{"compound": "CaLaCo4Ge4", "space_group": "P4/mmm", "system": "(101) surface, 14.8 Å film", "method": "r²SCAN", "work function [eV]": 4.41}
{"compound": "MnFeGe", "space_group": "Pnma", "system": "silicon atom occupying a germanium lattice site (Si_{Ge}), 25% Si", "method": "LDA", "density of states within about 0.4 eV of the Fermi level [states/eV per atom]": 0.546, "spin polarisation near the Fermi level [%]": -49.86, "net spin moment of the cell [μB]": 19.56, "largest spin moment on one atom [μB]": 3.127}
{"compound": "LaY4Ag", "space_group": "P4/mmm", "method": "r2SCAN+SOC", "volume [Å³/atom]": 31.0}
{"compound": "hexagonal LiCdBO3", "system": "antimony atom occupying a cadmium lattice site (Sb_{Cd}), 1 in 6", "method": "PET-OMat-S (machine-learned potential)", "substitution energy [eV]": 1.81}